DFT results

Formula	Symmetry	Case	Functional	Remark	Result
tetragonal sodium lanthanum titanate (NaLaTi2O6)	P4/mmm	sheared by +3.6% between the [100] and [001] axes	DFT-PBE	-	average distance from each atom to its closest neighbor 2.092 Å; minimum first-shell coordination distance d_min of Ti 1.894 Å; longest Ti bond length in the first coordination shell 2.042 Å
h-TiAl2	-	+2% strain along [010], no Poisson relaxation	EAM (force field)	without LO-TO splitting	highest phonon wavenumber at q = 0 (without LO–TO splitting) 384 1/cm
monoclinic ordered Ta0.5Nb0.5P	Cm	+1.6% biaxial strain in (010), no Poisson relaxation	PET-OMat-S (machine-learned potential)	-	strain-induced change in total energy 10.91 meV atom⁻¹; mean biaxial stress (tension positive) 6.535 GPa
rhombohedral ordered Sn0.5Ge2.5N4	R-3m	biaxial ε∥ = -1.6%, (11-20) plane	DFT-PBEsol	-	strain-induced change in total energy 8.975 meV atom⁻¹; mean biaxial stress (tension positive) -8.452 GPa
orthorhombic Bi3AlO6	Imm2	-	SevenNet-0 (machine-learned potential)	without LO-TO splitting	highest phonon wavenumber at q = 0 (without LO–TO splitting) 621 1/cm
orthorhombic AlB5N6	Amm2	pressurized to 6 GPa	rev-vdW-DF2	-	a-axis lattice constant 5.960 Å; b-axis lattice constant 2.576 Å; unit-cell parameter c 13.70 Å; D_calc 2.607 g/cm^3; average distance from each atom to its closest neighbor 1.468 Å; minimum first-shell coordination distance d_min of N 1.370 Å
monoclinic WTi3O8	Cm	biaxial ε∥ = -2.4%, (001) plane	DFT-PBEsol	doubtful: the cell's symmetry or starting geometry may have kept it from a lower structure	cell volume per atom 11 Å3/atom
SnSiGe2	P-4m2	-2% uniaxial strain along [100]	rSCAN	-	cell volume per atom 25 Å3/atom
tetragonal molybdenum monophosphide (MoP)	I41md	-	DFT-r2SCAN	-	electronic DOS in a window of about ±0.2 eV centered on the Fermi energy 0.563 states/eV per atom; avg. Fermi velocity vF 4.219 10⁵ m/s
trigonal ordered GaAs0.5Sb0.5	P3m1	-	DFT-PBE	-	a-axis lattice constant 4.223 Å; unit-cell parameter c 6.966 Å; D_calc 5.187 g/cm^3; average distance from each atom to its closest neighbor 2.549 Å
orthorhombic aluminium niobate (AlNbO4)	Pnc2	biaxial ε∥ = -2.25%, (100) plane	AM05	-	strain-induced change in total energy 12.94 meV atom⁻¹; mean biaxial stress (tension positive) -9.473 GPa
SnMoO4	Cmmm	-	DFT-PBE	-	a-axis lattice constant 6.737 Å; b-axis lattice constant 6.756 Å; unit-cell parameter c 3.223 Å; D_calc 6.309 g/cm^3; average distance from each atom to its closest neighbor 2.048 Å; minimum first-shell coordination distance d_min of Sn 2.098 Å